{"compound": "monoclinic hafnium oxide", "system": "substitutional W impurity at the Hf site adjacent to a substitutional Al impurity at the Hf site, charge 0, spin 1/2, about C1 symmetry, nucleus: Hf with 7 O at 2.02 to 2.24 Å, 3.38 Å from the atom with the most spin", "method": "hybrid DFT (HSE06)", "remark": "hardly checked against measurements for such a metal; the isotropic part lacks core polarization", "¹⁷⁷Hf Fermi contact hyperfine interaction [MHz]": 29.9, "¹⁷⁷Hf anisotropic hyperfine parameter b (A∥ = a + 2b) [MHz]": 1.06}
{"compound": "alpha-alumina", "space_group": "R-3c, #167", "system": "substitutional Zn impurity at the Al site adjacent to a substitutional C impurity at the Al site, charge +2, spin 1, about C1 symmetry, nucleus: Zn with 5 O at 1.92 to 2.12 Å, part of the defect, 1.96 Å from the atom with the most spin", "method": "r2SCAN on HSE06 geometries", "remark": "the sign means little, as η is near 1", "⁶⁷Zn electric quadrupole coupling e²qQ/h [MHz]": -18.0}
{"compound": "YCoGe2", "space_group": "Cmcm, #63", "system": "monocrystalline with (101) top facet, current flow in the plane of that facet and normal to [10-1], zero surface specularity", "method": "r2SCAN + a Boltzmann size-effect model", "remark": "not checked against measurements; its bulk resistivity comes from a calculation that missed its lab check", "square-wire resistivity at 295 K and 5 nm linewidth [μΩ-cm]": 166, "square-wire resistivity at 295 K and 10 nm linewidth [μΩ-cm]": 109, "square-wire resistivity at 295 K and 20 nm linewidth [μΩ-cm]": 81.5}
{"compound": "decomposition of surface-bound CH3OH to surface-bound CH2OH and H on Mo(110) with 4.5 coadsorbed N(CH3)2 per nm²", "system": "slab area 1.12 × 10⁻¹⁴ cm² per cell", "method": "optB88-vdW//rev-vdW-DF2", "remark": "the same calculation in rev-vdW-DF2 missed its lab check on clean surfaces' barriers; the layer rearranges into a higher form than its reference, and a lower one may exist; it binds differently on the clean surface", "change in transition-state energy from the clean surface, with both energies relative to the gas [eV]": 0.45}